Calculated properties

1. rhombohedral Sb<sub>2</sub>Te<sub>3</sub> in R-3m, K-for-Sb substitution: r²SCAN+rVV10 distance between K and its nearest neighbor Te in the -2 charge state 3.25 Å, off-centre displacement of the K atom at charge -2 0.06 Å